Task: estimate the optB88-vdW result for Ni2N in Pbcn.
Answer: N(E) within ~0.4 eV of E_F 0.911 states/eV per atom

Q: What does revTPSS give for Si5C in P2/m?
A: The N(E) within ~0.4 eV of E_F is 0.111 states/eV per atom.